First-principles data

Within PBEsol, the (1 0 1) surface of MgIn2Po4 (space group I-42m, #121) (slab thickness = 17.1 Å) is found to have a conduction band minimum below the vacuum level of 4.36 eV.
ThP2S6 (space group P42/m) was studied in r²SCAN+SOC, where its cell volume per atom equals 27.2 A^3/atom.
The (11-20) surface of ZnSn2Bi (space group R3m, #160) (slab thickness = 4.4 Å) was studied in r²SCAN (remark: doubtful), where its electronic DOS in a window of about ±0.2 eV centered on the Fermi energy equals 0.172 states/eV per atom.
Within LDA, Mg2Cu3Ga (space group P6_3/mmc, #194) is found to have an electronic DOS in a window of about ±0.4 eV centered on the Fermi energy of 0.273 states/eV per atom.
Ta substituting for Ge in chalcopyrite CdGeP2 (space group I-42d) (1 in 8) was studied in r²SCAN, where its substitution energy equals 0.25 eV.
A substitutional Hg impurity at the Au site in K3NaAu2Sb2 (space group Pm, #6) (1 out of 8) was studied in r²SCAN+rVV10+SOC (remark: doubtful: it includes the strain energy of another functional's geometry), where its substitution energy equals 0.64 eV.
The (0 1 0) surface of YWN3 (space group C2/m, #12) (slab thickness = 5.3 Å) was studied in HSE06, where its calculated bandgap equals 1.46 eV.
Within PBEsol, TaMn2Si (space group Fm-3m, #225) is found to have an electronic DOS in a window of about ±0.4 eV centered on the Fermi energy of 0.849 states/eV per atom, a spin polarization ratio near the Fermi energy of -41.64 % and a maximum spin magnetic moment on a single atom of 0.530 μ_B.
Within r²SCAN+rVV10, the (1 0 0) surface of Cs3AgF4 (space group Immm, #71) (slab thickness = 6.0 Å) is found to have a surface energy per unit area of 0.49 J/m².
TaS2 (space group P4_2/mnm, #136) was studied in r²SCAN, where its a equals 6.003 angstrom, its lattice parameter c equals 3.355 angstrom, its mass per unit volume equals 6.732 g/cc, its avg. NN distance rNN equals 2.417 angstrom and its average bond length from Ta to its 6 closest atoms equals 2.446 angstrom. Measurements on TaS2 (hexagonal) find a density of 6.86 g/cm³ (298 K).
Within WC, MnRhSb (space group F-43m) is found to have an electronic DOS in a window of about ±0.2 eV centered on the Fermi energy of 0.669 states/eV per atom, an average band velocity magnitude at EF of 4.271 10⁵ m/s, a spin polarization ratio near the Fermi energy of 14.82 % and a maximum spin magnetic moment on a single atom of 3.471 μ_B.
A neutral Pt-on-Rh antisite defect in RhPt2B (space group Pmmn, #59) (cell size N_atoms = 32) was studied in r²SCAN, where its mean outward relaxation of the nearest neighbours around the defect equals 0.041 angstrom and its largest host-atom relaxation distance equals 0.043 angstrom.
A substitutional B impurity at the O site in YCu6O8 (space group Fm-3m, #225) (1 out of 32) was studied in r²SCAN, where its a equals 9.288 angstrom, its average distance from the dopant site to its 3 nearest neighbors equals 1.395 angstrom and its relative change in mean atomic volume equals 2.484 %.
The (110) surface of Nb5In (space group P4/mmm) (4.8 Å film) was studied in HSEsol+SOC, where its workfunction equals 4.60 eV.
ZrTi2MoZn2 (space group Cmmm) was studied in r²SCAN, where its vt (polycrystal) equals 2.557 km s⁻¹ and its θD from elastic constants equals 335.3 K.
A substitutional Sn impurity at the Si site (site 3 of 6) in GeSi3 (space group P3m1, #156) (1 out of 24) was studied in PET-OMat-S (machine-learned potential), where its substitution energy equals 0.55 eV.
Within PBEsol+DMFT, MnNi2Zn (space group P4/mmm, #123) is found to have a largest persistent d-electron local moment in the paramagnet of 3.566 μ_B and a highest instantaneous on-site magnetic moment of the d electrons of 3.699 μ_B.
Within HSE06, the (0 1 0) surface of Cd3STe2 (space group Imm2, #44) (slab thickness = 13.3 Å) is found to have a surface energy per unit area of 0.22 J/m².
Within vdW-DF3-opt2, the (1 1 0) surface of RuH (space group Fm-3m, #225) (slab thickness = 11.2 Å) is found to have an electronic DOS in a window of about ±0.2 eV centered on the Fermi energy of 0.727 states/eV per atom.
A (100) slab of SrZnAsF (thickness of about 8 Å, with substitution of the outermost As by Sb) was studied in PBEsol, where its avg. NN distance rNN equals 2.448 angstrom, its height difference Δz between the highest and lowest atoms equals 6.979 angstrom and its substituent–host nearest-neighbor distance in the film equals 2.522 angstrom.
The (100) surface of Ti2TaAl9 (space group C2/m) (6.8 Å film) was studied in r²SCAN, where its surface energy per unit area equals 1.68 J/m².
Within r²SCAN, a neutral Te-on-Sb antisite in a sheet of MnSbTe (36-atom cell) (remark: doubtful) is found to have a workfunction of 4.87 eV.
Within r²SCAN, a (001) film of BaY3Ru (about 13 Å thick (on the ordered crystal's own axes), with La for the outermost Ba) is found to have a calculated bandgap of 0.00 eV.
V15Ru (space group Pm-3m, #221) was studied in r²SCAN, where its a equals 5.959 angstrom.